Computed values

Crystal & Space group & System & Functional & Remark & Result \\
\hline
Pd2Si & P-62m & antisite disorder, long-range order parameter 0.90, where 1 is ordered and 0 random & GGA-PBEsol & a cell changed shape, which a film might not allow & crystal density 9.48 g/cc; relative volume difference from the pristine crystal with the same number of sites (uncertain by 0.5 percentage points or more) 1.3 % \\
IGZO (ZnInGaO$_{4}$) & R3m & $\mathrm{Li_{Ga}}$ defect & r²SCAN & - & N$_{unpaired}$ (q = +1) 1; N$_{unpaired}$ (q = -1) 1; N$_{unpaired}$ (q = -2) 0.0 \\
porous organosilicate glass (SiCOH) with two methyl groups to three Si (modelled as Si27C18O45H54) & - & one Cl2 molecule, at one cell's lowest site, centred 3.02 Å from the nearest atom of the undisturbed glass, closest contact Cl to O 2.69 Å & rev-vdW-DF2 on r2SCAN+rVV10 geometries & not checked against measurements; the glass is a bond-switching model; for the intact gas, which may also react with the glass & energy of solution from the gas phase (negative if energetically favourable) -0.45 eV \\
gas-phase dissociation MoCp(allyl)(CO)2 → MoCp(CO)2 + allyl & - & - & PBE0-D3(BJ)//ωB97X-D3(BJ) & not checked against measurements & D_0 3.35 eV \\
monoclinic HfO2 & P21/c & Br on O's site, on the O site with 3 Hf neighbours at a mean 2.08 Å, net spin 0 μB at charge +5 and 1 μB at charge +4 & HSE & it has rearranged away from the named sites; one charge is never the lowest (negative U); an unsure charge correction; such energies were too low in their lab check & vertical photoluminescence energy for electron capture at charge +5 3.31 eV \\
a-InGaO (In:Ga = 1:5) & - & In atom (bonded to 5 O; 3.35 Å from the defect) at an O vacancy holding one H (charge -1; as H on metal; the missing O was bonded to 1 In and 3 Ga; nearest metals Ga at 1.5 Å, Ga at 2.1 Å, Ga at 2.1 Å, In at 2.3 Å and In at 3.5 Å) & r²SCAN & such values missed their lab check, which had only other elements; a learned potential made the glass; metals trap two of the electrons, and in HSE06 such forms are almost never as stable as charge +1 & C_Q(¹¹⁵In) 267 MHz; asymmetry parameter of the nuclear quadrupole interaction 0.43 \\
fluorine incorporated in place of oxygen in an amorphous oxide of In, Ga and Zn in the atomic ratio 1:3:2 & - & at an O site with original Ga–O bond lengths of 1.85, 1.87 and 1.89 Å, E$_{F}$ at the CBM, referenced to ½F$_{2}$ and ½O$_{2}$ & DD-PBE0 & a learned potential made the glass; not checked against measurements; one site in one model; the ion has left its site, so it's more like an interstitial near a neutral vacancy & E$_{form}$, charge state -1 0.67 eV \\
aluminium nitride (AlN) & - & $\mathrm{H_{N}}$ defect, q = -2, H relaxed off-site to a vacancy–interstitial-like geometry, no electron–phonon scattering, defect density 1e20 cm⁻³ & r2SCAN + T-matrix and Boltzmann transport & this method missed its lab check on dopants that give free carriers; the defect's scattering is probably a little low; its structure depends on the supercell's size & phonon thermal conductivity normal to the c-axis at 300 K 149 W/(m K); lattice contribution to the thermal conductivity in the c direction at 300 K 148 W/(m K) \\
adsorbed C atom (C_ad) on free-standing monolayer 1T-PtSe$_{2}$ & - & - & r2SCAN+rVV10 with spin–orbit coupling & the same atoms are lower as another defect; such values missed their lab check & (0/+1) donor level above the valence band 0.14 eV; (0/+1) donor level below the conduction band 1.25 eV; absolute (+1/0) transition level (vacuum level = 0) -5.61 eV; (-1/0) acceptor level above the valence band 1.31 eV; (-1/0) acceptor level below the conduction band 0.08 eV; absolute (0/-1) transition level (vacuum level = 0) -4.44 eV \\
atomic I adsorbed on Mo/N-terminated β-Mo2N(001) & - & - & r2SCAN+rVV10//rev-vdW-DF2 & the same calculation in rev-vdW-DF2 missed its lab check & adsorption energy E$_{ads}$ (negative = bound) -3.97 eV; energy of formation from HI(g) and H$_{2}$(g) -2.88 eV \\
Si$_{0.5}$Ge$_{0.5}$(100) (2×1) reconstruction with one Cl on each atom of the dimers & - & etch step (*Ge)(*Si)SiCl2 + Cl(g) → (*Si)SiCl3 + *Ge• (Cl• breaking the Si-Ge back bond, from the Si side; once the site has reacted with 1 Cl2), cell area 1.22 nm² & r2SCAN+rVV10 & includes the strain of a crowded layer; its electronic state is in doubt; one random arrangement of the alloy; the saddle covers only a later part of the step; without the halogen atom's spin-orbit coupling & zero-point contribution to the energy of the transition state above the separated reactants 0.02 eV \\
amorphous Al$_{2}$O$_{3}$ with 7.2 OH/nm² & - & reaction O-H* + MoO2Cl2 → O-MoO2Cl* + HCl at a full inhibitor layer of butylamine (bound by BuNH2 + OH* → C4H10N* + H2O; 3.6 per nm²), supercell area of 1.11 nm² & ωB97M-V//r2SCAN+rVV10 & not checked against measurements; one patch of a glass that a learned potential made; the slab has a lower form & reaction energy from the separated reactants to the adsorbed products -0.48 eV \\
hydroxylated m-ZrO$_{2}$($\bar{1}$11) with 4.5 × 10¹⁴ bridging OH/cm² & - & reaction Hf(MeCp)2Me2 → Hf(MeCp)2Me* + Me* (Hf(MeCp)2Me2 = dimethylbis(methylcyclopentadienyl)hafnium), supercell area of 1.33 nm² & r2SCAN+rVV10 & not checked against measurements & reaction energy from the separated reactants to the adsorbed products, with the surface annealed -1.36 eV \\
zinc at the coincidence-lattice interface between Ru(0001) and the Si-terminated (111) face of cubic 3C-SiC & - & 0.76 nm² of interface per solute atom, surface cell ratio 4:3, relative rotation 30°, residual SiC strain 1.4% / 1.4% & GGA-PBEsol & the same calculation in r2SCAN missed its lab check; an idealized interface, with no sites tried inside the SiC; includes a transfer of charge that parted faces wouldn't have & effect of solute on work of separation, per solute atom, Rice-Wang (positive = cohesion-enhancing, negative = embrittling), SiC-side fracture surface carrying the solute -1.08 eV \\
perovskite SrTiO$_{3}$ with 1 Mg and 2 Ta both substituting for Ti per 8 formula units & - & minimum-energy configuration among those sampled, fully optimized, P1 symmetry, a ≤ b ≤ c in pseudocubic notation & r2SCAN+rVV10 & this method missed its lab check; the cell is polar, so this may be a frozen ferroelectric's response; its symmetry isn't settled; omits the quantum motion that keeps real SrTiO3 non-polar & soft-mode frequency along the a axis 59 1/cm; soft-mode frequency along the b axis 59 1/cm; frequency of the c-polarised soft phonon 133 1/cm; relative contribution of the soft mode to the lattice dielectric constant along a 0.14; Δε$_{soft}$/ε$_{ion}$ along b 0.50; fraction of the c-axis ionic permittivity due to the soft mode 0.21 \\
gallium interstitial in hydrogenated SiCN glass, 39 at.% hydrogen & - & ground-state site in each structural model, averaged over models & PBEsol on r2SCAN geometries & not checked against measurements; the glass is a bond-switching model & (0/+1) donor level above the valence band 2.05 eV \\